Calculated properties

Ba2IrO3 [Immm] by SevenNet-0 (machine-learned potential) → formation enthalpy -1.90 eV/atom
Pd5SiAs [P4/mmm] by DFT-PBEsol → lowest optical-branch frequency at the BZ center (negative for an imaginary mode) 85.05 cm⁻¹
Mg6SO3Se2 [P1] by hybrid DFT (HSE06) → calculated electronic band gap 2.75 eV
MoRh2Al [I4/mmm] by DFT-PBEsol (remark: without LO-TO splitting) → ω_max(Γ) 322 cm⁻¹
NiAs-type MgS [P63/mmc] by hybrid DFT (HSE06) → calculated minimum vertical band gap 4.696 eV
YScIn2N4 [P-42m] by PET-MAD-S 1.6 (machine-learned potential) → S-wave velocity of the polycrystalline material 2.804 km/s, Debye temperature from elastic constants 372.2 K
H2MgO2 [Cm] by r2SCAN+D3(BJ)-ATM → mean clamped-ion dielectric constant 2.549, n∞ (orientational average) 1.597 [measured: H2MgO2 (brucite, P-3m1): electronic permittivity = 2.5 (single crystal, along c, square of measured refractive index), refractive index = 1.56 (at 589.3 nm)]
HfZrTi2As2 [I4mm] by MACE-MPA-0 (machine-learned potential) (remark: without LO-TO splitting) → ω_max(Γ) 298 cm⁻¹
GeBiO2I [I4mm] by WC → strong-absorption onset (α = 10 μm⁻¹) 2.906 eV, reflectivity R(λ = 589 nm) 27.71 %, refractive index at a wavelength of 589 nm 3.223, 589 nm extinction coefficient 0.011, refractive index at a wavelength of 193 nm 1.964, 193 nm extinction coefficient 1.915
IrAu3 [Pm-3m], lattice parameters set to IrPd3 values by DFT-PBEsol (remark: doubtful) → average DOS within approximately ±0.2 eV of the Fermi level 0.746 states/eV per atom
CuAu3I4 [P-43m] by DFT-PBEsol → calculated electronic band gap 0.00 eV
In4P3Sb [R3m] by DFT (r2SCAN) → calculated electronic band gap 0.00 eV
CaPdF6 [Fm-3m], (111) plane strained biaxially by +3%, remaining dimensions unchanged by DFT (LDA) → strain energy Es 12.21 meV/atom, ⟨σ∥⟩ (tension positive) 3.737 GPa
InGaBP3 [P63mc] by DFT-PBEsol → lowest optical-branch frequency at the BZ center (negative for an imaginary mode) 39.35 cm⁻¹
Au6Cu [P4/mmm] by DFT-PBEsol → lowest optical-branch frequency at the BZ center (negative for an imaginary mode) 57.47 cm⁻¹, phonon-induced electrical resistivity parallel to the basal plane at room temperature 6.586 μΩ cm, c-axis electron-phonon resistivity at room temperature 6.061 μΩ cm, electron-phonon interaction constant lambda 0.201, electron mean free path at room temperature 23.67 nm
LiRh2Ge [Immm] by hybrid DFT (HSE06) → average DOS within approximately ±0.4 eV of the Fermi level 0.200 states/eV per atom
Ta2WAl9 [Fmmm] by DFT-PBEsol → calculated electronic band gap 0.00 eV
BaMg2O3 [Immm] by DFT (r2SCAN) (remark: without LO-TO splitting) → ω_max(Γ) 532 cm⁻¹
Ca2CdSeO6 [R-3] by DFT (r2SCAN) → static relative permittivity 17.4
W3Fe [Cmmm] by HISS → average DOS within approximately ±0.2 eV of the Fermi level 0.353 states/eV per atom, spin polarization near the Fermi level 43.37 %, largest atomic spin magnetic moment 3.021 Bohr magnetons
NbW [Fd-3m], -3% uniaxial strain along [001] by DFT (LDA) → calculated electronic band gap 0.00 eV
PdBi2 [Cmce] by EV93 → average DOS within approximately ±0.2 eV of the Fermi level 0.470 states/eV per atom
marcasite-type RuN2, uniaxial [001] strain of +1.5% by DFT (r2SCAN) → average volume per atom 9.1 Å^3/atom
InAl2P3 [Imm2], (001) plane strained biaxially by +2.4%, remaining dimensions unchanged by hybrid DFT (HSE06) → calculated minimum vertical band gap 2.437 eV